r²SCAN predicts that a Ga atom (bonded to 4 O at 1.83 to 1.88 Å) (the higher in coupling of 2 such) in amorphous InGaZnO4 (cooled at 3 K/ps) (defect-free, quenched sample 8) (remark: such values missed their lab check; a learned potential made the glass) has a C_Q (e²qQ/h) of ⁷¹Ga of 11.9 MHz and an EFG tensor asymmetry of 0.70.